With r²SCAN+rVV10, we obtain for half-Heusler MgCuSb an enthalpy of formation of -0.3 eV/atom. Calculations on Cs3K2SnP3 (P2_1/c, monoclinic) with r²SCAN+rVV10 yield a K0 of 22 GPa. With derived from AMSET without the carriers' screening of phonons (r²SCAN's bands fitted to HSE06's, with spin-orbit coupling), and from the phonons' Boltzmann equation (r²SCAN), we obtain for GaSbTe (Pnma, orthorhombic) (temperature: 300) a peak n-type ZT at 600 K with the lattice thermal conductivity scaled from 300 K of 0.53. Calculations on V2Be3Si (P63/mmc) with r²SCAN yield an enthalpy of formation of -0.5 eV/atom. Calculations on Ag3VTe4 (P-43m, cubic) with r²SCAN+rVV10 yield a K0 of 22 GPa. Calculations on ZrSn7O16 (P2/m, monoclinic) with HSE yield an enthalpy of formation of -1.9 eV/atom. With HSE, we obtain for Tl2ZnSiTe4 (I-42m, tetragonal) a volume per atom of 31 Å³ per atom. Calculations on SrLu2NiO5 (Pnma, orthorhombic) with r²SCAN yield a largest atomic magnetic moment of 1.52 μB, a saturation magnetization of 0.00 T and a lowest energy among non-FM spin configurations, referenced to FM of -4 meV per magnetic atom. With r²SCAN, we obtain for VO (Cmcm, orthorhombic) a net spin moment of 0.0 μB/atom. Calculations on the (001) NbMoGeSi3 surface (P4mm, tetragonal) with r²SCAN yield an E_surf of 1.8 J m⁻². With HSE, we obtain for CoGa2S4 (I-4) a theoretical energy gap of 3.2 eV. Calculations on RuOsSi4 (Cmce) (carriers: holes) with full matrix elements in PBEsol, on HSE06's bands yield a μh from full matrix elements of 1300 cm² V⁻¹ s⁻¹. With r²SCAN+rVV10, we obtain for CdAs2 (I4_122, tetragonal) a theoretical smallest direct gap of 1.14 eV. Calculations on orthorhombic antiperovskite Ca3SiO (Pnma, orthorhombic) with r²SCAN yield a mass per unit volume of 2.63 g/cm^3, a ΔE vs. competing phases of -26 meV/atom and a cohesive energy Ec of 4.39 eV/atom. Calculations on the (100) CuMg2AlS4 surface (Pmn2_1, orthorhombic) with r²SCAN yield an E_surf of 0.6 J m⁻². Calculations on GaBO3 (R-3c, rhombohedral) (temperature: 300, mass of: Ga, mass: 192.0) with Boltzmann equation in PET-MAD, on a structure that the potential relaxed and DFT didn't, with Ga's mass set to 192 yield an average lattice thermal conductivity at 300 K from the Boltzmann transport equation (machine-learned potential, mass of one element changed) of 12.66 W m⁻¹ K⁻¹, a largest eigenvalue of the κl tensor at 300 K (Peierls–Boltzmann equation, machine-learned force field, mass of one species rescaled) of 14.00 W m⁻¹ K⁻¹, a smallest eigenvalue of κ_lat (MLIP, phonon BTE, T = 300 K, one element's mass altered) of 12.00 W m⁻¹ K⁻¹, a κ_lat anisotropy (max/min) at 300 K from the phonon BTE using an ML potential, with mass substitution on one element of 1.17, an average isotopically pure lattice thermal conductivity at 300 K (BTE, machine-learning potential, atomic mass of one element changed) of 13.15 W m⁻¹ K⁻¹ and a mean frequency-normalised phonon broadening at 300 K from Boltzmann transport using an ML force field with one element's atomic mass artificially changed of 1.18 %.